{"compound": "Ca2PdAu", "space_group": "Fm-3m", "system": "+0.5% biaxial strain in the (110) plane", "method": "SOGGA", "lowest ω_opt(Γ) (< 0 if imaginary) [cm^-1]": 54.57}